Calculated properties

We ran SOGGA11 on Ti6In6PN2 (C2/m, #12) (remark: doubtful: it includes the strain energy of another functional's geometry) and found that its excess enthalpy over a mechanical mixture of R-3m Ti2In2N and R-3m Ti2In2P is 22.13 meV/atom.